| formula | case | theory | remark | zinc-67 quadrupolar coupling C_Q [MHz] |
|---|---|---|---|---|
| amorphous InGaZnO4 | Zn atom (bonded to 5 O at 2.00 to 2.20 Å), defect-free, quenched sample 3 | r2SCAN with semicore states | such values missed their lab check; a learned potential made the glass | 10.6 |